An F atom (in F3S; bonded to S; F-S 1.61 Å) of reacted SF6 (split into F3S (on Si) and 3 × F (on Si)) on bare Si(100), with buckled dimers (p(2×2)) (coverage 0.85 per nm²) was studied in HSE06 ΔSCF on r2SCAN+rVV10 geometries (remark: its lab check passed, but had no case like this; other products may be lower; less sure, as electrons probably drifted into a level that the hole pulls down), where its core-level F 1s binding energy (from the vacuum level of the adsorbate-free surface, calibrated to one measured line) equals 691.30 eV.
Within PBEsol ΔSCF on r2SCAN+rVV10 geometries, an F atom (bonded to Ta, and to Ru of the surface) of intact adsorbed TaF5 on Ru(0001), with a quarter layer of O in hcp hollows (2×2) (coverage 0.99 per nm²) (remark: its lab check passed, but had no case like this) is found to have a core-level F 1s binding energy (from the Fermi level, calibrated to one measured line) of 684.51 eV.
An F atom (bonded to Si of the surface) of reacted NF3 (split into CH3F2N (with CH3 from the slab, with no bond to the surface) and F (on Si)) on α-cristobalite SiO2(101) with 4.9 Si-CH3 per nm² (coverage 0.61 per nm²) was studied in PBEsol ΔSCF on r2SCAN+rVV10 geometries (remark: its lab check passed, but had no case like this; other products may be lower), where its core-level F 1s binding energy (from the vacuum level of the adsorbate-free surface, calibrated to one measured line) equals 691.49 eV.
Within r2SCAN ΔSCF on r2SCAN+rVV10 geometries, an F atom (bonded to Al of the surface) of reacted SiF4 (split into F3Si (on Al, F and O) and F (on Al)) on amorphous Al2O3 with 7.2 F atoms/nm² (θ = 0.90 nm⁻²) (remark: its lab check passed, but had no case like this; one small patch, and a learned potential made the glass; the surface is metastable, as it has a lower form; other products may be lower) is found to have a core-level F 1s binding energy (from the vacuum level of the adsorbate-free surface, calibrated to one measured line) of 691.12 eV.
An F atom (bonded to Si of the surface) of reacted MoF6 (split into F5Mo (on N) and F (on Si)) on a-Si3N4 with 4.3 NH2 sites and 4.3 NH sites per nm² of surface (θ = 0.86 nm⁻²) was studied in PBEsol ΔSCF on r2SCAN+rVV10 geometries (remark: its lab check passed, but had no case like this; one small patch, and a learned potential made the glass; the surface is metastable, as it has a lower form; other products may be lower), where its core-level F 1s binding energy (from the vacuum level of the adsorbate-free surface, calibrated to one measured line) equals 690.19 eV.
Within RPBE ΔSCF on r2SCAN+rVV10 geometries, an F atom (bonded to C; one of 3 alike) of intact adsorbed CF3 on adsorbate-free Rh (111) facet (θ = 1.01 nm⁻²) (remark: its lab check passed, but had no case like this) is found to have a core-level F 1s binding energy (from the Fermi level, calibrated to one measured line) of 685.70 eV.
Within PBEsol ΔSCF on r2SCAN+rVV10 geometries, an F atom (bonded to Mo, and to 2 W of the surface) of intact adsorbed MoF6 on adsorbate-free W (110) facet (θ = 0.88 nm⁻²) (remark: its lab check passed, but had no case like this; partly dissociated, with a bond stretched by over 18%; at best metastable, as a reacted form is lower) is found to have a core-level F 1s binding energy (from the Fermi level, calibrated to one measured line) of 684.98 eV.
An F atom (bonded to 3 Mo of the surface) of the adsorbed product of the step WF6 → WF5* + F* on p(2×1)-O/Mo(110) (0.5 ML, threefold hollow) (θ = 0.89 nm⁻²) was studied in PBEsol ΔSCF on r2SCAN+rVV10 geometries (remark: its lab check passed, but had no case like this; the product may have lower forms), where its core-level F 1s binding energy (from the Fermi level, calibrated to one measured line) equals 684.46 eV.